Relaxed structures from a DFT study of Mg on Hf's site next to Sc on Hf's site in HfZrO4 (Pc)

They can include metastable forms and reference structures, such as a clean host or a free molecule. Learned potentials proposed many of the starting structures, and made any amorphous part.

A periodic cell (Hf22MgO96ScZr24, charge -3), relaxed in r2SCAN:
144
Lattice="-5.2808 -10.1022 5.078 -5.2348 5.0511 -10.1561 5.2962 -5.0511 -10.1561" pbc="T T T"
Zr -0.103 -1.194 -17.721
O -1.401 -4.909 -16.523
O -1.412 0.205 -16.48
O -0.711 -2.165 -15.946
Hf -2.405 -6.219 -15.224
Sc 0.261 -3.834 -15.204
Hf -2.412 -1.187 -15.238
O -3.808 -5.237 -13.967
O -1.198 -4.866 -13.961
O -3.814 -0.191 -13.966
O -1.192 0.205 -13.973
O -4.534 -7.919 -13.423
O -1.905 -7.229 -13.398
O -4.537 -2.885 -13.408
O -1.914 -2.149 -13.402
O 0.722 -2.9 -13.318
Zr -5.375 -6.242 -12.686
Zr -0.127 -6.208 -12.711
Zr -2.736 -3.87 -12.705
Zr 2.499 -3.858 -12.687
Zr -0.096 -1.174 -12.722
Zr -2.751 1.178 -12.705
Zr -2.737 -8.96 -12.648
O -4.1 -10.178 -11.488
O -1.323 -9.862 -11.431
O -4.003 -5.225 -11.413
O 1.25 -5.247 -11.393
O 3.894 -4.864 -11.405
O -1.372 -4.847 -11.406
O -3.997 -0.191 -11.417
O -1.37 0.201 -11.419
O -5.951 -7.231 -10.857
O -5.941 -2.183 -10.866
O -3.324 2.197 -10.894
O -3.319 -7.884 -10.845
O -0.674 -7.214 -10.833
O -3.308 -2.852 -10.847
O 1.964 -2.887 -10.791
O -0.676 -2.175 -10.838
Hf 0.165 -8.958 -10.164
Hf -5.055 -8.947 -10.156
Hf 2.833 -6.234 -10.151
Hf -5.049 -3.863 -10.151
Hf 0.202 -3.869 -10.152
Hf -5.048 1.175 -10.157
Mg -2.406 -11.351 -10.052
Hf -2.416 -6.226 -10.147
Hf -2.417 -1.15 -10.139
O -3.853 -10.299 -8.909
O -1.175 -9.891 -8.858
O -3.811 -5.232 -8.886
O 1.447 -5.247 -8.88
O -6.44 -4.862 -8.895
O -1.181 -4.855 -8.878
O 4.087 -4.864 -8.875
O -3.815 -0.168 -8.884
O -6.447 0.195 -8.902
O -1.15 0.168 -8.896
O -4.569 2.19 -8.38
O -4.549 -7.93 -8.33
O 0.698 -7.939 -8.322
O -7.189 -7.214 -8.34
O -1.935 -7.213 -8.321
O 3.32 -7.223 -8.34
O -4.559 -2.881 -8.322
O 0.695 -2.892 -8.313
O -7.179 -2.172 -8.348
O -1.931 -2.167 -8.324
O -1.899 -12.286 -8.209
Zr -2.772 -8.978 -7.668
Zr -0.17 -11.287 -7.625
Zr 2.493 -8.931 -7.61
Zr -0.143 -6.25 -7.614
Zr -5.397 -6.239 -7.621
Zr -8.036 -3.859 -7.621
Zr -2.773 -3.863 -7.603
Zr 2.489 -3.873 -7.616
Zr -0.143 -1.174 -7.611
Zr -5.392 -1.149 -7.591
Zr -2.81 1.258 -7.505
O -4.013 -10.304 -6.334
O 1.221 -10.291 -6.331
O -1.399 -9.905 -6.32
O -9.294 -5.239 -6.345
O -4.034 -5.248 -6.333
O 1.22 -5.237 -6.333
O -6.659 -4.866 -6.346
O -1.408 -4.872 -6.329
O -4.006 -0.241 -6.329
O -1.388 0.17 -6.333
O -3.33 -7.922 -5.784
O 1.912 -7.918 -5.781
O -5.963 -7.247 -5.804
O -0.7 -7.235 -5.765
O -8.596 -2.862 -5.798
O -3.329 -2.885 -5.763
O 1.92 -2.854 -5.776
O -5.968 -2.206 -5.774
O -0.716 -2.199 -5.785
O -3.377 2.213 -5.836
O -0.68 -12.275 -5.725
Hf 0.2 -13.982 -5.061
Hf -2.433 -11.284 -5.071
Hf -5.07 -8.928 -5.075
Hf 0.181 -8.939 -5.081
Hf -7.708 -6.224 -5.086
Hf -2.459 -6.239 -5.076
Hf -5.082 -3.887 -5.063
Hf 0.176 -3.876 -5.08
Hf -2.473 -1.159 -5.078
O -3.817 -10.298 -3.809
O -1.196 -9.911 -3.799
O -9.076 -5.236 -3.832
O -3.826 -5.24 -3.808
O -6.465 -4.877 -3.826
O -1.199 -4.862 -3.812
O -3.827 -0.213 -3.787
O -1.199 0.187 -3.816
O -4.555 -7.934 -3.264
O -7.192 -7.233 -3.308
O -1.931 -7.216 -3.252
O 0.691 -2.885 -3.262
O -1.937 -2.173 -3.251
O -1.946 -12.258 -3.225
O -4.576 -2.888 -3.248
Zr -2.787 -8.919 -2.536
Zr -5.463 -6.243 -2.487
Zr -0.145 -6.229 -2.544
Zr -2.794 -3.868 -2.531
Zr -0.158 -1.176 -2.54
O -4.04 -10.286 -1.26
O -1.402 -9.902 -1.253
O -4.017 -5.258 -1.252
O -1.396 -4.863 -1.264
O -3.328 -7.921 -0.7
O -5.974 -7.279 -0.75
O -3.355 -2.87 -0.703
O -0.724 -2.195 -0.717
Hf -2.456 -11.27 -0.005
Hf -5.109 -8.907 -0.008
Hf -2.455 -6.221 0
O -3.838 -10.3 1.268
O -3.846 -5.246 1.264
O -4.576 -7.936 1.809

A periodic cell (Hf50MgO208ScZr52, charge -1), relaxed in r2SCAN:
312
Lattice="-5.2655 -15.1533 0 0.046 5.0511 -15.2341 15.7811 0 5.078" pbc="T T T"
O -3.797 -10.293 -13.97
O -1.175 -4.863 -13.955
O 1.467 -0.189 -13.97
O -1.167 0.189 -13.98
O 0.769 -7.899 -13.449
O -1.9 -7.224 -13.412
O 0.724 -2.871 -13.405
O -1.906 -2.168 -13.422
O 0.729 2.163 -13.419
O 3.358 2.893 -13.413
Zr -2.758 -8.923 -12.69
Zr 2.547 -8.946 -12.72
Zr -0.14 -6.243 -12.666
Zr -2.759 -3.868 -12.689
Zr 2.522 -3.836 -12.658
Zr -0.121 -1.17 -12.695
Zr 5.153 -1.175 -12.685
Zr 2.515 1.186 -12.695
Zr 5.147 3.869 -12.693
O -4.006 -10.293 -11.415
O 1.27 -10.29 -11.42
O -1.371 -9.912 -11.416
O 3.897 -9.908 -11.4
O 6.531 -5.251 -11.404
O 1.249 -5.232 -11.403
O -1.387 -4.868 -11.403
O 3.887 -4.863 -11.407
O 1.26 -0.186 -11.413
O 6.519 -0.189 -11.403
O 3.892 0.197 -11.411
O 9.154 0.185 -11.411
O 11.789 4.845 -11.386
O -3.32 -7.913 -10.861
O 1.947 -7.904 -10.884
O -0.692 -7.248 -10.859
O 7.202 -2.862 -10.862
O -0.686 -2.195 -10.872
O 4.57 -2.194 -10.863
O 1.95 2.191 -10.863
O 7.209 2.19 -10.852
O 12.484 2.18 -10.855
O 4.581 2.867 -10.858
O 9.839 2.86 -10.853
O 7.243 -7.941 -10.781
O 4.58 -7.23 -10.836
O 1.945 -2.854 -10.845
O 9.845 -2.19 -10.85
Hf -2.429 -11.272 -10.15
Hf 0.22 -8.932 -10.157
Hf 5.478 -8.925 -10.154
Hf 10.733 -8.93 -10.16
Hf 2.838 -6.229 -10.152
Hf 5.47 -3.884 -10.157
Hf 10.732 -3.886 -10.157
Hf 8.099 -1.178 -10.156
Hf 13.36 -1.169 -10.166
Hf 0.207 1.18 -10.152
Hf 10.734 1.174 -10.165
Hf 8.112 3.876 -10.152
Hf 13.367 3.884 -10.164
Hf -2.439 -6.226 -10.14
Hf 8.108 -6.227 -10.143
Hf 0.199 -3.879 -10.144
Hf 2.841 -1.162 -10.147
Hf 5.471 1.18 -10.149
O -3.814 -10.29 -8.89
O 1.453 -10.292 -8.885
O 6.718 -10.3 -8.878
O -1.177 -9.911 -8.89
O 4.086 -9.91 -8.88
O 9.35 -9.906 -8.892
O 1.45 -5.238 -8.881
O 6.714 -5.241 -8.882
O 11.983 -5.249 -8.885
O -1.179 -4.866 -8.883
O 4.081 -4.855 -8.882
O 9.352 -4.859 -8.878
O 1.449 -0.187 -8.887
O 6.716 -0.189 -8.885
O 11.978 -0.197 -8.903
O 4.083 0.193 -8.885
O 9.345 0.191 -8.895
O 0.716 -7.936 -8.341
O 5.966 -7.943 -8.311
O 11.243 -7.94 -8.329
O -1.921 -7.221 -8.326
O 3.336 -7.214 -8.326
O 8.609 -7.205 -8.309
O 0.708 -2.88 -8.331
O 5.972 -2.884 -8.335
O 11.243 -2.893 -8.336
O 3.341 -2.159 -8.33
O 8.604 -2.168 -8.338
O 0.714 2.17 -8.34
O 5.975 2.167 -8.324
O 11.237 2.159 -8.344
O 3.346 2.889 -8.331
O 8.607 2.888 -8.332
O 13.883 2.887 -8.346
Zr -0.134 -11.28 -7.607
Zr 5.137 -11.284 -7.616
Zr -2.773 -8.929 -7.612
Zr 2.503 -8.923 -7.606
Zr 7.762 -8.919 -7.618
Zr -0.133 -6.236 -7.608
Zr 5.128 -6.23 -7.613
Zr 10.395 -6.237 -7.601
Zr 2.498 -3.865 -7.611
Zr 7.762 -3.87 -7.608
Zr -0.142 -1.18 -7.608
Zr 5.131 -1.181 -7.608
Zr 10.392 -1.188 -7.63
Zr 2.488 1.191 -7.609
Zr 7.764 1.184 -7.615
Zr 13.031 1.182 -7.639
Zr 15.662 3.87 -7.624
O 11.783 -0.204 -6.361
O -4.021 -10.309 -6.332
O 1.245 -10.295 -6.317
O 6.506 -10.286 -6.337
O -1.388 -9.913 -6.332
O 3.873 -9.917 -6.323
O 9.142 -9.917 -6.339
O 1.238 -5.234 -6.329
O 6.501 -5.237 -6.33
O 11.766 -5.237 -6.324
O -1.391 -4.869 -6.335
O 3.869 -4.858 -6.329
O 9.133 -4.863 -6.325
O 1.227 -0.177 -6.333
O 6.503 -0.18 -6.333
O 3.865 0.193 -6.331
O 9.139 0.181 -6.35
O 14.409 0.19 -6.346
O -3.362 -12.949 -5.786
O -0.708 -12.296 -5.78
O -3.334 -7.92 -5.785
O 1.928 -7.909 -5.786
O 7.201 -7.906 -5.789
O -0.694 -7.247 -5.774
O 4.557 -7.234 -5.787
O 9.832 -7.242 -5.77
O 1.925 -2.853 -5.784
O 7.189 -2.855 -5.789
O 12.462 -2.866 -5.783
O -0.709 -2.183 -5.795
O 4.559 -2.186 -5.782
O 9.829 -2.196 -5.802
O 7.205 2.192 -5.768
O 12.467 2.191 -5.849
O 9.829 2.86 -5.798
O 15.102 2.858 -5.802
Hf -2.448 -11.272 -5.077
Hf 2.843 -11.285 -5.051
Hf 8.096 -11.296 -5.093
Hf 0.201 -8.927 -5.062
Hf 5.462 -8.908 -5.089
Hf 10.719 -8.936 -5.069
Hf -2.445 -6.229 -5.078
Hf 2.818 -6.225 -5.073
Hf 8.089 -6.224 -5.066
Hf 0.181 -3.866 -5.077
Hf 5.453 -3.873 -5.073
Hf 10.717 -3.866 -5.059
Hf 2.815 -1.167 -5.075
Hf 8.098 -1.18 -5.073
Hf 13.361 -1.182 -5.095
Hf 0.159 1.192 -5.082
Hf 5.461 1.177 -5.069
Hf 10.727 1.162 -5.122
O -3.836 -10.295 -3.812
O 1.461 -10.299 -3.78
O 6.722 -10.282 -3.835
O -1.191 -9.915 -3.808
O 4.088 -9.885 -3.798
O 9.331 -9.923 -3.815
O 1.436 -5.243 -3.809
O 6.706 -5.227 -3.81
O 11.97 -5.237 -3.801
O -1.194 -4.869 -3.818
O 4.069 -4.869 -3.807
O 9.341 -4.861 -3.806
O 1.429 -0.192 -3.812
O 6.706 -0.197 -3.812
O 11.967 -0.197 -3.845
O 4.069 0.194 -3.809
O 9.354 0.189 -3.832
O 14.591 0.186 -3.82
O 11.293 2.181 -3.396
O -4.568 -12.984 -3.263
O 0.713 -12.98 -3.252
O -1.934 -12.268 -3.252
O 8.599 -12.294 -3.295
O 5.979 -7.913 -3.288
O 11.226 -7.936 -3.253
O -1.925 -7.228 -3.258
O 3.322 -7.232 -3.257
O 0.701 -2.89 -3.254
O 5.955 -2.881 -3.257
O 3.328 -2.165 -3.258
O 8.602 -2.177 -3.276
O 13.861 -2.166 -3.268
O 3.406 -12.285 -3.233
O 0.721 -7.953 -3.236
O 8.598 -7.2 -3.244
O 11.227 -2.877 -3.243
Zr 5.236 -11.271 -2.616
Zr -0.147 -6.234 -2.551
Zr 12.976 1.138 -2.58
Zr -2.791 -13.974 -2.542
Zr -0.152 -11.289 -2.537
Zr 10.337 -11.296 -2.514
Zr -2.794 -8.925 -2.537
Zr 2.511 -8.942 -2.499
Zr 7.765 -8.912 -2.515
Zr 5.12 -6.243 -2.539
Zr 10.381 -6.231 -2.526
Zr 2.487 -3.868 -2.536
Zr 7.753 -3.857 -2.533
Zr 13.007 -3.857 -2.524
Zr -0.162 -1.178 -2.547
Zr 5.119 -1.175 -2.534
Zr 10.392 -1.146 -2.491
Zr 7.787 1.164 -2.545
O 6.468 -10.167 -1.32
O 9.165 -9.864 -1.263
O 1.232 -5.256 -1.257
O 6.481 -5.243 -1.252
O 11.76 -5.244 -1.252
O -1.399 -4.865 -1.267
O 3.86 -4.878 -1.252
O 9.122 -4.855 -1.253
O 1.229 -0.193 -1.26
O 6.467 -0.158 -1.256
O 11.814 -0.197 -1.278
O 9.065 0.114 -1.303
O 3.852 0.192 -1.259
O 14.371 0.216 -1.261
O 1.182 -10.275 -1.226
O 3.851 -10.168 -1.235
O -1.423 -9.913 -1.25
O 6.897 -12.744 -0.827
O 5.421 -12.512 -0.826
O 4.506 -7.313 -0.755
O -3.341 -12.968 -0.704
O 2.04 -12.948 -0.705
O -0.691 -12.288 -0.703
O 9.702 -12.338 -0.746
O 1.929 -7.948 -0.675
O 7.177 -7.882 -0.689
O -0.716 -7.231 -0.713
O 9.823 -7.221 -0.686
O 1.92 -2.868 -0.706
O 7.171 -2.854 -0.716
O 12.453 -2.877 -0.689
O -0.714 -2.191 -0.709
O 4.541 -2.19 -0.71
O 9.82 -2.2 -0.689
Hf 0.182 -13.978 0.002
Hf -2.466 -11.277 0.001
Hf 5.443 -8.951 0.013
Hf 0.134 -8.902 0.013
Hf 10.697 -8.934 -0.005
Hf 2.805 -6.228 0.001
Hf 8.074 -6.217 0.011
Hf 0.174 -3.877 -0.009
Hf 5.443 -3.873 -0.001
Hf 10.707 -3.882 0.013
Hf 2.805 -1.171 -0.007
Hf 8.081 -1.163 0.004
Hf 13.309 -1.151 -0.006
Hf 2.667 -11.214 0.104
Sc 8.103 -11.183 0.056
Mg 10.724 0.944 0.188
O -1.205 -14.951 1.259
O 1.377 -10.261 1.306
O 6.647 -10.281 1.27
O 4.007 -9.891 1.266
O 9.315 -9.876 1.287
O 11.958 -5.254 1.269
O 6.685 -5.233 1.272
O 4.054 -4.864 1.263
O 9.323 -4.866 1.274
O 11.963 -0.251 1.308
O 6.668 -0.191 1.265
O 9.272 0.146 1.289
O 14.575 0.189 1.256
O 3.354 -12.281 1.759
O 5.939 -7.923 1.818
O 11.216 -7.936 1.828
O 3.309 -7.199 1.83
O 8.569 -7.209 1.842
O 5.94 -2.886 1.825
O 11.206 -2.908 1.842
O 8.579 -2.193 1.827
O 13.86 -2.182 1.819
O 8.592 -12.269 1.854
O 5.956 -13.021 1.978
Zr 7.707 -13.958 2.545
Zr 5.123 -11.313 2.532
Zr 10.337 -11.288 2.538
Zr 7.723 -8.931 2.537
Zr 10.364 -6.24 2.543
Zr 7.738 -3.868 2.548
Zr 12.998 -3.864 2.537
Zr 10.368 -1.173 2.534
O 11.74 -10.296 3.823
O 9.107 -9.907 3.832
O 11.744 -5.247 3.818
O 14.386 0.188 3.82
O 9.813 -12.28 4.396
O 12.431 -7.915 4.372

A periodic cell (Hf50MgO208ScZr52, charge -3), relaxed in r2SCAN:
312
Lattice="-5.2655 -15.1533 0 0.046 5.0511 -15.2341 15.7811 0 5.078" pbc="T T T"
O -3.804 -10.293 -13.967
O -1.179 -4.856 -13.967
O 1.464 -0.189 -13.966
O -1.167 0.189 -13.971
O 0.721 -7.94 -13.41
O -1.911 -7.214 -13.41
O 0.722 -2.883 -13.412
O -1.911 -2.165 -13.415
O 0.728 2.167 -13.421
O 3.356 2.887 -13.414
Zr -2.756 -8.918 -12.69
Zr 2.53 -8.924 -12.717
Zr -0.121 -6.232 -12.697
Zr -2.758 -3.861 -12.682
Zr 2.514 -3.878 -12.701
Zr -0.125 -1.182 -12.687
Zr 5.152 -1.188 -12.691
Zr 2.511 1.182 -12.691
Zr 5.145 3.873 -12.696
O -4.007 -10.294 -11.415
O 1.266 -10.292 -11.42
O -1.373 -9.912 -11.413
O 3.898 -9.903 -11.415
O 6.541 -5.257 -11.415
O 1.262 -5.239 -11.416
O -1.376 -4.866 -11.412
O 3.903 -4.85 -11.417
O 1.251 -0.185 -11.409
O 6.519 -0.189 -11.411
O 3.887 0.191 -11.41
O 9.148 0.186 -11.409
O 11.786 4.849 -11.399
O -3.314 -7.912 -10.859
O 1.956 -7.914 -10.857
O -0.681 -7.241 -10.859
O 1.948 -2.86 -10.861
O 7.212 -2.871 -10.86
O -0.69 -2.195 -10.868
O 4.584 -2.186 -10.852
O 1.954 2.192 -10.866
O 7.212 2.19 -10.858
O 12.481 2.182 -10.856
O 4.584 2.864 -10.862
O 9.842 2.862 -10.87
O 7.237 -7.941 -10.792
O 4.594 -7.224 -10.836
O 9.853 -2.183 -10.841
Hf 0.217 -8.927 -10.16
Hf 5.476 -8.92 -10.159
Hf 10.732 -8.926 -10.155
Hf 2.855 -6.226 -10.165
Hf 8.113 -6.23 -10.151
Hf 0.207 -3.875 -10.155
Hf 5.486 -3.882 -10.166
Hf 10.732 -3.888 -10.157
Hf 2.84 -1.174 -10.154
Hf 8.099 -1.192 -10.161
Hf 13.362 -1.173 -10.16
Hf 5.472 1.174 -10.156
Hf 10.73 1.179 -10.165
Hf 8.116 3.878 -10.166
Hf 13.364 3.885 -10.167
Hf -2.43 -11.274 -10.15
Hf -2.428 -6.226 -10.148
Hf 0.2 1.18 -10.139
O -3.803 -10.283 -8.892
O 1.459 -10.294 -8.893
O 6.716 -10.299 -8.885
O -1.17 -9.913 -8.891
O 4.085 -9.911 -8.889
O 9.343 -9.908 -8.893
O 1.456 -5.246 -8.892
O 6.718 -5.245 -8.885
O 11.976 -5.244 -8.88
O -1.174 -4.865 -8.889
O 4.088 -4.857 -8.888
O 9.349 -4.855 -8.872
O 1.47 -0.192 -8.886
O 6.721 -0.193 -8.889
O 11.98 -0.192 -8.891
O 4.093 0.188 -8.888
O 9.35 0.191 -8.891
O 0.713 -7.943 -8.332
O 5.965 -7.945 -8.317
O 11.238 -7.944 -8.316
O -1.918 -7.22 -8.335
O 3.339 -7.211 -8.328
O 8.604 -7.204 -8.304
O 0.715 -2.889 -8.339
O 5.978 -2.89 -8.333
O 11.241 -2.888 -8.329
O 3.346 -2.166 -8.33
O 8.605 -2.166 -8.329
O 0.732 2.17 -8.342
O 5.979 2.162 -8.335
O 11.237 2.164 -8.346
O 3.356 2.887 -8.336
O 8.609 2.885 -8.344
O 13.876 2.885 -8.348
Zr -0.127 -11.283 -7.617
Zr 5.134 -11.285 -7.615
Zr -2.771 -8.927 -7.609
Zr 2.506 -8.923 -7.614
Zr 7.757 -8.919 -7.617
Zr -0.133 -6.236 -7.615
Zr 5.131 -6.235 -7.61
Zr 10.391 -6.236 -7.6
Zr 2.498 -3.872 -7.618
Zr 7.765 -3.875 -7.606
Zr -0.138 -1.178 -7.61
Zr 5.135 -1.186 -7.613
Zr 10.395 -1.181 -7.618
Zr 2.495 1.187 -7.613
Zr 7.77 1.181 -7.618
Zr 13.027 1.185 -7.621
Zr 15.657 3.869 -7.62
O -3.995 -10.312 -6.335
O 1.248 -10.291 -6.338
O 6.504 -10.285 -6.342
O -1.378 -9.914 -6.338
O 3.876 -9.913 -6.332
O 9.142 -9.912 -6.345
O 1.241 -5.24 -6.336
O 6.502 -5.239 -6.329
O 11.77 -5.235 -6.324
O -1.393 -4.878 -6.337
O 3.872 -4.861 -6.332
O 9.134 -4.868 -6.317
O 1.244 -0.188 -6.336
O 6.509 -0.188 -6.336
O 11.774 -0.192 -6.339
O 3.881 0.185 -6.337
O 9.139 0.183 -6.343
O 14.397 0.189 -6.338
O -3.311 -12.979 -5.773
O -0.697 -12.29 -5.786
O -3.341 -7.922 -5.787
O 1.928 -7.912 -5.783
O 7.199 -7.909 -5.791
O -0.704 -7.247 -5.784
O 4.56 -7.243 -5.783
O 9.837 -7.242 -5.765
O 1.93 -2.862 -5.784
O 7.192 -2.857 -5.786
O 12.464 -2.856 -5.773
O -0.71 -2.204 -5.787
O 4.562 -2.191 -5.782
O 9.828 -2.195 -5.79
O 7.194 2.191 -5.79
O 12.455 2.202 -5.824
O 9.82 2.854 -5.805
O 15.099 2.853 -5.814
Hf -2.448 -11.276 -5.082
Hf 2.833 -11.281 -5.07
Hf 8.09 -11.275 -5.082
Hf 0.189 -8.933 -5.079
Hf 5.466 -8.932 -5.06
Hf 10.72 -8.941 -5.065
Hf -2.456 -6.238 -5.078
Hf 2.827 -6.229 -5.074
Hf 8.09 -6.24 -5.05
Hf 0.182 -3.875 -5.077
Hf 5.458 -3.876 -5.071
Hf 10.723 -3.87 -5.057
Hf 2.816 -1.169 -5.081
Hf 8.095 -1.174 -5.073
Hf 13.35 -1.151 -5.051
Hf 0.167 1.195 -5.088
Hf 5.457 1.176 -5.078
Hf 10.734 1.176 -5.077
O -3.838 -10.299 -3.818
O 1.432 -10.292 -3.816
O 6.721 -10.284 -3.832
O -1.202 -9.912 -3.814
O 4.075 -9.916 -3.801
O 9.336 -9.923 -3.828
O 1.438 -5.244 -3.811
O 6.713 -5.222 -3.806
O 11.975 -5.241 -3.803
O -1.198 -4.866 -3.814
O 4.074 -4.866 -3.808
O 9.345 -4.866 -3.797
O 1.437 -0.206 -3.807
O 6.702 -0.189 -3.813
O 11.968 -0.167 -3.806
O 4.064 0.19 -3.815
O 9.336 0.193 -3.827
O 14.634 0.158 -3.821
O -4.563 -12.994 -3.258
O 0.68 -12.99 -3.259
O -1.942 -12.264 -3.252
O 3.306 -12.272 -3.269
O 8.612 -12.288 -3.317
O 0.687 -7.936 -3.26
O 5.968 -7.905 -3.285
O 11.231 -7.937 -3.254
O -1.94 -7.22 -3.255
O 3.322 -7.216 -3.255
O 0.693 -2.891 -3.256
O 5.958 -2.878 -3.256
O 3.327 -2.169 -3.259
O 8.598 -2.173 -3.272
O 13.862 -2.178 -3.256
O 11.215 2.192 -3.306
O 8.593 -7.222 -3.236
O 11.227 -2.88 -3.244
Zr -2.797 -13.969 -2.545
Zr -0.156 -11.287 -2.538
Zr 5.122 -11.298 -2.482
Zr 10.332 -11.295 -2.487
Zr 7.759 -8.966 -2.488
Zr -2.802 -8.926 -2.544
Zr 2.482 -8.925 -2.536
Zr -0.155 -6.235 -2.538
Zr 5.125 -6.243 -2.526
Zr 10.373 -6.247 -2.519
Zr 2.481 -3.87 -2.538
Zr 7.756 -3.857 -2.525
Zr 13.01 -3.866 -2.524
Zr -0.158 -1.174 -2.548
Zr 5.113 -1.177 -2.537
Zr 10.395 -1.146 -2.516
Zr 7.758 1.18 -2.53
Zr 12.973 1.261 -2.424
O 1.207 -10.287 -1.261
O 6.402 -10.175 -1.332
O -1.414 -9.909 -1.259
O 9.179 -9.861 -1.278
O 1.221 -5.238 -1.258
O 6.484 -5.228 -1.253
O 11.754 -5.245 -1.252
O -1.41 -4.862 -1.26
O 3.851 -4.852 -1.252
O 1.226 -0.192 -1.258
O 6.47 -0.185 -1.259
O 11.779 -0.241 -1.254
O 9.089 0.149 -1.296
O 3.851 0.191 -1.26
O 14.398 0.168 -1.261
O 3.809 -9.896 -1.248
O 9.118 -4.86 -1.248
O 7.136 -12.935 -0.762
O 9.823 -12.328 -0.751
O -3.346 -12.972 -0.698
O 1.89 -12.967 -0.706
O -0.728 -12.286 -0.703
O 4.503 -12.268 -0.714
O 1.899 -7.903 -0.705
O 7.175 -7.882 -0.693
O -0.725 -7.238 -0.707
O 4.539 -7.233 -0.707
O 9.827 -7.219 -0.672
O 1.912 -2.861 -0.708
O 7.171 -2.85 -0.706
O 12.455 -2.886 -0.684
O -0.718 -2.189 -0.708
O 4.54 -2.186 -0.705
O 9.808 -2.204 -0.702
Hf 0.162 -13.979 -0.003
Sc 5.483 -13.931 0.024
Hf -2.471 -11.27 -0.004
Hf 2.808 -11.286 -0.003
Hf 10.664 -8.971 -0.009
Hf 0.166 -8.929 -0.001
Hf 5.444 -8.947 0.002
Hf 2.809 -6.227 0.001
Hf 8.074 -6.228 0.016
Hf 0.17 -3.875 -0.003
Hf 5.44 -3.871 0.002
Hf 10.703 -3.877 0.008
Hf 2.799 -1.171 -0.003
Hf 8.084 -1.152 -0.003
Hf 13.311 -1.156 -0.004
Mg 8.091 -11.348 0.101
O 6.644 -10.296 1.245
O -1.226 -14.96 1.267
O 1.396 -10.292 1.266
O 4.02 -9.893 1.261
O 9.324 -9.886 1.298
O 6.686 -5.23 1.27
O 11.951 -5.248 1.27
O 4.054 -4.859 1.27
O 9.321 -4.857 1.278
O 6.664 -0.195 1.259
O 11.952 -0.212 1.284
O 9.281 0.19 1.263
O 14.579 0.189 1.257
O 3.301 -12.248 1.837
O 5.949 -7.927 1.831
O 11.213 -7.937 1.833
O 3.306 -7.209 1.83
O 8.57 -7.212 1.841
O 5.941 -2.884 1.829
O 11.206 -2.887 1.83
O 8.579 -2.169 1.821
O 13.847 -2.171 1.83
O 5.94 -13.004 1.916
O 8.603 -12.279 1.946
Zr 7.719 -13.954 2.537
Zr 5.127 -11.274 2.503
Zr 10.326 -11.286 2.526
Zr 7.731 -8.979 2.487
Zr 10.359 -6.249 2.541
Zr 7.741 -3.863 2.543
Zr 12.99 -3.863 2.537
Zr 10.369 -1.143 2.506
O 11.745 -10.294 3.823
O 9.112 -9.902 3.838
O 11.738 -5.242 3.82
O 14.386 0.193 3.819
O 9.826 -12.266 4.436
O 12.427 -7.915 4.376
